First-principles data

With r²SCAN, we obtain for the 11 O atoms (those within 4 Å of the defect) at an O vacancy (charge +2; the missing O was bonded to 3 In and 1 Ga; nearest metals In at 2.0 Å, In at 2.2 Å, Ga at 2.8 Å, In at 2.8 Å and In at 3.5 Å) in a-InGaZnO₄ model prepared by cooling at 270 K/ps (remark: not checked against measurements; a learned potential made the glass; the structure isn't a minimum in HSE06; includes a lasting rearrangement of the glass; without the cell's charged background, about 0.2 eV higher per unit of positive charge) a mean initial-state O 1s binding-energy shift (relative to the same atoms without the defect) of -0.02 eV.